Computed values

IrMn<sub>5</sub> in P-62m, #189
functional: GGA-PBEsol
calculated band gap: 0.00 eV

BeHg3TeS3 in R3m
functional: r²SCAN
calculated band gap: 0.70 eV

Cu<sub>5</sub>NiRu<sub>2</sub> in P3m1, #156, (11-20) slab, film 5.1 angstroms in thickness
functional: GGA-PBEsol
calculated band gap: 0.00 eV

Sr<sub>2</sub>OTe in Cmcm, #63
functional: HISS+SOC
calculated band gap: 2.54 eV

CrSeI in P2<sub>1</sub>/m, #11, freestanding sheet, 2 ML
functional: LDA
calculated band gap: 0.62 eV

Cd3Zn2S3Te2 in Cm, (010) surface, 4.2 Å film
functional: HISS
calculated band gap: 3.52 eV

Sn<sub>3</sub>Pd<sub>2</sub>Sr<sub>3</sub> in C2/m, #12
functional: HSE
calculated band gap: 0.00 eV

ZnCaOS in P6<sub>3</sub>mc, #186, (11-20) slab, film 3.7 angstroms in thickness
functional: HSEsol
calculated band gap: 4.28 eV
measured: bulk ZnCaOS (hexagonal, P63mc): band gap = 3.7 eV